bare TaN(100) (cubic, distorted), reaction Ru(dmbd)(CO)3 → C9H9O3Ru* + H* (by C-H scission, with the H going to the surface's N; Ru(dmbd)(CO)3 = tricarbonyl(2,3-dimethylbutadiene)ruthenium), simulation cell cross-section 1.54 nm²; RPBE//r2SCAN+rVV10 (remark: not checked against measurements; a structure isn't fully relaxed; its electronic state is in doubt; the ideal slab's distortion is peculiar to this cell); reaction energy with the products still adsorbed, referenced to the separated reactants: 0.22 eV
OH-terminated amorphous HfO2 (6.7 OH nm⁻²), reaction O-[C2H6ClSi]* + Hf(NMe2)4 → O-Hf(NMe2)3* + [C2H6ClSi]NMe2 (Hf(NMe2)4 = tetrakis(dimethylamido)hafnium) at a full inhibitor layer of dichlorodimethylsilane (bound by SiMe2Cl2 + H* → SiC2H6Cl* + HCl; 3.3 per nm²), simulation cell cross-section 1.19 nm²; r2SCAN+rVV10 (remark: not checked against measurements; one patch of a glass that a learned potential made); reaction energy with the products still adsorbed, referenced to the separated reactants: 0.78 eV
amorphous Al2O3 with 7.2 OH nm⁻² after the reaction O-H* + MoOF4 → O-MoOF3* + HF, reaction MoOF3* + H2 → MoHOF2* + HF, simulation cell cross-section 1.11 nm²; rev-vdW-DF2//r2SCAN+rVV10 (remark: not checked against measurements; one patch of a glass that a learned potential made; the slab has a lower form); reaction energy with the products still adsorbed, referenced to the separated reactants: 1.07 eV; reaction energy to the fully separated products, referenced to the separated reactants: 1.29 eV; E_des of the gaseous product: 0.23 eV
pristine TiN(100), reaction MoCl5 → MoCl5* (between the inhibitors) at a full inhibitor layer of benzenethiol (bound by PhSH → C6H5S* + ½ H2; 2.8 per nm²), simulation cell cross-section 1.78 nm²; r2SCAN+rVV10 (remark: not checked against measurements; the inhibitors move aside, over an unknown barrier); reaction energy with the products still adsorbed, referenced to the separated reactants: -2.94 eV
Si(100)-(2×1), with one NH2 and one H on each dimer, and every NH2 on the same side of the row, reaction [C4H9S]* + MoCl5 → Cl* + [C4H9S]MoCl4 at a full inhibitor layer of butanethiol (bound by BuSH + NH2* → C4H9S* + NH3; 3.4 per nm²), less one molecule per cell,, 1.18 nm² cell; r2SCAN+rVV10 (remark: not checked against measurements); reaction energy with the products still adsorbed, referenced to the separated reactants: -1.31 eV; reaction energy to the fully separated products, referenced to the separated reactants: -0.35 eV
bare Ru(0001), reaction Ru(tmm)(CO)3 → Ru(tmm)(CO)2* + CO* (Ru(tmm)(CO)3 = tricarbonyl(trimethylenemethane)ruthenium) at a full inhibitor layer of 1,2-ethanedithiol (bound by ethanedithiol → C2H5S2* + ½ H2; 3.2 per nm²), less one molecule per cell,, 1.57 nm² cell; rev-vdW-DF2//r2SCAN+rVV10 (remark: not checked against measurements; other bonds change too); reaction energy with the products still adsorbed, referenced to the separated reactants: -2.06 eV
bare W(110) surface, reaction MoO2Br2 → MoO2Br* + Br*, simulation cell cross-section 1.13 nm²; optB88-vdW//r2SCAN+rVV10 (remark: not checked against measurements); reaction energy with the products still adsorbed, referenced to the separated reactants: -5.06 eV
hydroxylated monoclinic ZrO2(-111), with 4.5 bridging OH per nm², carrying the product of O-H* + Ru(PhEt)(Et-chd) → O-Ru(PhEt)(Et-chd·H)*, reaction Ru(PhEt)(Et-chd·H)* + H2 → Ru(Et-chd·H)(H2)* + PhEt (with further changes of bonds, with the co-reactant's H-H bond parted), 1.33 nm² cell; optB88-vdW//r2SCAN+rVV10 (remark: not checked against measurements; other bonds change too); reaction energy with the products still adsorbed, referenced to the separated reactants: -0.42 eV; reaction energy to the fully separated products, referenced to the separated reactants: 0.45 eV; E_des of the gaseous product: 0.87 eV
a-Si3N4 surface bearing 4.3 NH2 groups and 4.3 NH groups per nm², reaction [C6H5O]* + Ru(tmm)(CO)3 → [C6H5O]Ru(tmm)(CO)2* + CO (Ru(tmm)(CO)3 = tricarbonyl(trimethylenemethane)ruthenium) at a full inhibitor layer of phenol (bound by phenol → C6H5O* + H*; 1.7 per nm²), simulation cell cross-section 1.16 nm²; ωB97M-V//r2SCAN+rVV10 (remark: not checked against measurements; a product has no bond to the surface, and might desorb; its edge-sharing tetrahedra may be unusually reactive; one patch of a glass that a learned potential made; the slab has a lower form); reaction energy with the products still adsorbed, referenced to the separated reactants: 0.62 eV; reaction energy to the fully separated products, referenced to the separated reactants: 0.82 eV
pristine TiC(100), reaction Ru(dmbd)(CO)3 → C9H9O3Ru* + H* (by C-H scission; Ru(dmbd)(CO)3 = tricarbonyl(2,3-dimethylbutadiene)ruthenium), simulation cell cross-section 1.21 nm²; r2SCAN+rVV10 (remark: not checked against measurements); energy of the adsorbed products relative to the separated reactants, with surface annealing: -1.21 eV
bare Si-Co-Si-terminated CoSi2(111) surface, reaction MoCl5 → MoCl4* + Cl* at a full inhibitor layer of aniline (bound by aniline → C6H6N* + H*; 3.6 per nm²), less one molecule per cell,, simulation cell cross-section 1.10 nm²; optB88-vdW//r2SCAN+rVV10 (remark: not checked against measurements); reaction energy with the products still adsorbed, referenced to the separated reactants: -2.75 eV
OCH3-functionalized α-cristobalite SiO2(101) (4.9 groups nm⁻²), reaction OMe* + RuO4 → RuO4(OMe)* (bound by one of its O in the place of that OMe), simulation cell cross-section 1.63 nm²; r2SCAN+rVV10 (remark: not checked against measurements); reaction energy with the products still adsorbed, referenced to the separated reactants: 0.53 eV